First-principles data

At the DFT-r2SCAN level, SnTaS2 [No. 194] ((0001)-plane biaxial strain: +1%) shows an electronic DOS in a window of about ±0.2 eV centered on the Fermi energy of 0.286 states/eV per atom, a strain energy per atom of 2.598 meV/atom and a direction-averaged in-plane stress σip (positive for tension) of 1.959 GPa.

According to PBE+D3(BJ), PtTe [No. 166] has an electronic DOS in a window of about ±0.2 eV centered on the Fermi energy of 0.487 states/eV per atom and a mean Fermi speed of 8.034 10⁵ m/s.

At the LAK level, Li5Sb [No. 155] shows an electronic DOS in a window of about ±0.2 eV centered on the Fermi energy of 0.350 states/eV per atom.

According to DFT-PBE, GaScCdC2 [No. 115] (remark: doubtful) has an electronic DOS in a window of about ±0.2 eV centered on the Fermi energy of 0.097 states/eV per atom.

According to AM05, NbTa [P4/mmm] has an electronic DOS in a window of about ±0.2 eV centered on the Fermi energy of 1.151 states/eV per atom.

According to DFT-PBE, CuAl3 [P-3m1] has an electronic DOS in a window of about ±0.2 eV centered on the Fermi energy of 0.344 states/eV per atom, a mean Fermi speed of 9.984 10⁵ m/s, a Hill shear modulus of 35.68 GPa, a Young's modulus E in the Hill approximation of 94.87 GPa, a stiffness matrix element C11 of 136.4 GPa and a stiffness matrix element C12 of 67.01 GPa.

According to BLYP, Au2YSi2 [No. 139] has an electronic DOS in a window of about ±0.2 eV centered on the Fermi energy of 0.242 states/eV per atom.

According to DFT-PBEsol, Ta2PSbS2 [No. 8] has an electronic DOS in a window of about ±0.2 eV centered on the Fermi energy of 0.347 states/eV per atom.

At the DFT-PBEsol level, Mo5Ti [No. 123] (uniaxial ε_[100] = +2%, ε⊥ = 0) (remark: doubtful: the k-mesh, or the interpolation on it, may be too coarse) shows an electronic DOS in a window of about ±0.2 eV centered on the Fermi energy of 0.557 states/eV per atom.

According to DFT-PBE, Al3PtRu4Ti2 [No. 160] has an electronic DOS in a window of about ±0.2 eV centered on the Fermi energy of 0.349 states/eV per atom.

At the PW91 level, BiK2SbO6 [No. 225] (at p = 9 GPa) (remark: doubtful) shows an electronic DOS in a window of about ±0.2 eV centered on the Fermi energy of 0.251 states/eV per atom.

At the DFT (LDA) level, PtSe2 [No. 164] (in the PtS2 lattice) shows an electronic DOS in a window of about ±0.2 eV centered on the Fermi energy of 0.258 states/eV per atom.

At the DFT-PBEsol level, TiIn [R-3m] shows an electronic DOS in a window of about ±0.2 eV centered on the Fermi energy of 1.117 states/eV per atom and a mean Fermi speed of 2.634 10⁵ m/s.

At the DFT-PBE level, OsTaLi2O6 [No. 146] shows an electronic DOS in a window of about ±0.2 eV centered on the Fermi energy of 0.269 states/eV per atom, a spin polarization ratio near the Fermi energy of 33.22 % and a largest on-site spin moment of 1.805 μB.

At the DFT-PBE level, ZnSiTe3 [R3c] (remark: doubtful) shows an electronic DOS in a window of about ±0.2 eV centered on the Fermi energy of 0.343 states/eV per atom.

At the DFT-PBE level, SnCuAg2 [No. 25] (uniaxial strain ε = -1% along [001]) shows an electronic DOS in a window of about ±0.2 eV centered on the Fermi energy of 0.266 states/eV per atom.

According to rev-vdW-DF2, TaMoSe4 [P2/m] has an electronic DOS in a window of about ±0.2 eV centered on the Fermi energy of 0.535 states/eV per atom.

At the DFT-PBE level, Mg7Li [No. 187] shows an electronic DOS in a window of about ±0.2 eV centered on the Fermi energy of 0.367 states/eV per atom.

According to DFT-r2SCAN, ZnTe [No. 194] (in the MnTe lattice) has an electronic DOS in a window of about ±0.2 eV centered on the Fermi energy of 0.240 states/eV per atom and a mean Fermi speed of 4.795 10⁵ m/s.

According to PW91, PbSn2Si [No. 115] (remark: doubtful) has an electronic DOS in a window of about ±0.2 eV centered on the Fermi energy of 0.149 states/eV per atom.

According to DFT-PBEsol, Pt3NiGeSi3 [Pm] (+2% uniaxial strain along [100], other dimensions held) has an electronic DOS in a window of about ±0.2 eV centered on the Fermi energy of 0.281 states/eV per atom, a strain energy per atom of 4.625 meV/atom and a σ_uniaxial (tensile > 0) of 4.974 GPa.

At the PBE+D3 level, InAg [No. 99] (initial symmetry P4mm) (remark: doubtful) shows an electronic DOS in a window of about ±0.2 eV centered on the Fermi energy of 0.359 states/eV per atom.

At the DFT-PBEsol level, C15 Ir2Y [No. 227] ((001)-plane biaxial strain: -1.5%) shows an electronic DOS in a window of about ±0.2 eV centered on the Fermi energy of 0.604 states/eV per atom, a strain energy per atom of 8.001 meV/atom and a direction-averaged in-plane stress σip (positive for tension) of -4.966 GPa.

According to revPBE, PbGe [No. 216] has an electronic DOS in a window of about ±0.2 eV centered on the Fermi energy of 0.195 states/eV per atom and a mean Fermi speed of 7.648 10⁵ m/s.

At the DFT-PBEsol level, WCo [R-3m] shows an electronic DOS in a window of about ±0.2 eV centered on the Fermi energy of 1.084 states/eV per atom, a mean Fermi speed of 4.275 10⁵ m/s, a spin polarization ratio near the Fermi energy of -10.80 % and a largest on-site spin moment of 0.511 μB.

According to LAK, GaFeMo [No. 107] (remark: doubtful) has an electronic DOS in a window of about ±0.2 eV centered on the Fermi energy of 0.690 states/eV per atom and a mean Fermi speed of 3.123 10⁵ m/s.

At the DFT-r2SCAN level, rock-salt TiN [Fm-3m] (+0.75% uniaxial strain along [110]) shows an electronic DOS in a window of about ±0.2 eV centered on the Fermi energy of 0.398 states/eV per atom and a mean Fermi speed of 7.439 10⁵ m/s.

At the TPSS level, OsCaS3 [No. 221] shows an electronic DOS in a window of about ±0.2 eV centered on the Fermi energy of 0.789 states/eV per atom, a spin polarization ratio near the Fermi energy of 7.56 % and a largest on-site spin moment of 1.390 μB.

According to DFT-PBEsol, Ta2S5 [No. 65] (at p = 3 GPa) has an electronic DOS in a window of about ±0.2 eV centered on the Fermi energy of 0.533 states/eV per atom.

At the rSCAN level, SnPbBa2O6 [No. 123] (remark: doubtful) shows an electronic DOS in a window of about ±0.2 eV centered on the Fermi energy of 0.022 states/eV per atom.

At the DFT-PBEsol level, VRuO4 [No. 65] ((001)-plane biaxial strain: -1.5%) shows an electronic DOS in a window of about ±0.2 eV centered on the Fermi energy of 0.621 states/eV per atom, a strain energy per atom of 6.605 meV/atom and a direction-averaged in-plane stress σip (positive for tension) of -6.462 GPa.

According to DFT-PBEsol, PbSnCdSe3 [I4mm] has an electronic DOS in a window of about ±0.2 eV centered on the Fermi energy of 0.069 states/eV per atom.